Calculations on an O atom (bonded to 3 In; 3.14 Å from the defect) at an O vacancy (charge +2; the missing O was bonded to 2 In and 1 Zn; nearest metals In at 2.2 Å, Zn at 2.3 Å, In at 2.4 Å, Ga at 3.2 Å and In at 3.5 Å) in low-density a-InGaZnO₄ (ρ = 4.75 g/cm³) with DFT (r2SCAN) (remark: not checked against measurements; a learned potential made the glass; includes a lasting rearrangement of the glass; without the cell's charged background, about 0.2 eV higher per unit of positive charge; with the core hole its sign may differ) yield an O 1s binding energy shift in the initial-state approximation, relative to the O mean in the pristine film of 0.22 eV and an initial-state ΔBE(O 1s) vs. the same atom without the defect of 0.28 eV.